| Crystal | Case | Functional | Remark | Distance from Cr to As (the 4 nearest As) [Å] |
|---|---|---|---|---|
| cubic aluminium arsenide | Cr-on-Al substitution (Cr_Al), defect charge -1, spin magnetic moment 4 μ_B | hybrid DFT (HSE06) | from a small supercell, whose images affect the defect strongly | 2.51 |